DFT results

Calculations on hexagonal GeSb$_2$Te$_4$(10-11) surface (R-3m) (7.5 Å thick) with DFT-PBEsol (remark: doubtful: it includes the strain energy of another functional's geometry) yield a surface energy of 0.38 J/m².

Calculations on RbAsF6 (R-3) with DFT (LDA) yield a theoretical E$_{gap}$ of 5.26 eV.

Calculations on MnNi2Ge2 (Cmcm) with PET-OMat-S (machine-learned potential) yield a ΔE$_f$ of -0.15 eV atom⁻¹.

Calculations on TiSnS$_2$Te$_2$ (P3m1) with r2SCAN+D3(BJ) (remark: doubtful) yield a density of states within about 0.4 eV of the Fermi energy of 0.344 states/eV per atom.